DFT results

1. ZrTaCH [P-3m1]: PBE density 9.95 g/cm³, energy relative to the most stable decomposition products 32 meV/atom, cohesion energy 6.82 eV per atom, DOS at E<sub>F</sub> 0.18 per eV per atom
2. BeCs<sub>4</sub>P<sub>2</sub> [C2/m]: r2SCAN+rVV10 density 3.99 g/cm³, energy relative to the most stable decomposition products 41 meV/atom, cohesion energy 2.50 eV per atom
3. Mo<sub>3</sub>Se<sub>3</sub>Tl<sub>4</sub> [P6<sub>3</sub>/m]: r²SCAN density 8.45 g/cm³, energy relative to the most stable decomposition products 89 meV/atom, cohesion energy 3.60 eV per atom
4. Be<sub>9</sub>Ni<sub>8</sub>Y<sub>2</sub> [R-3m]: r²SCAN density 5.87 g/cm³, cohesion energy 4.50 eV per atom, DOS at E<sub>F</sub> 0.627 per eV per atom
5. CuRbSe [P4/nmm]: r²SCAN density 5.08 g/cm³, energy relative to the most stable decomposition products 140 meV/atom, cohesion energy 3.08 eV per atom
6. VCoB [P-62m]: PBE density 7.02 g/cm³, energy relative to the most stable decomposition products 30 meV/atom, cohesion energy 6.09 eV per atom, DOS at E<sub>F</sub> 0.73 per eV per atom
7. 2H-NbSe<sub>2</sub> [P6<sub>3</sub>/mmc]: r2SCAN+rVV10 density 6.12 g/cm³, energy relative to the most stable decomposition products -47 meV/atom, cohesion energy 5.04 eV per atom, DOS at E<sub>F</sub> 0.27 per eV per atom [experiment: density = 6.3 g/cm³ (hexagonal, 298 K)]
8. Sc3TaCo4 [Im-3m]: PBE density 7.62 g/cm³, energy relative to the most stable decomposition products 21 meV/atom, cohesion energy 5.39 eV per atom, DOS at E<sub>F</sub> 0.46 per eV per atom